First-principles data

We ran PET-MAD-S 1.6 (machine-learned potential) on Si2GeC [Pm] and found that its alloy formation enthalpy from the Pm parent compounds SiGe and SiC is 50.11 meV/atom.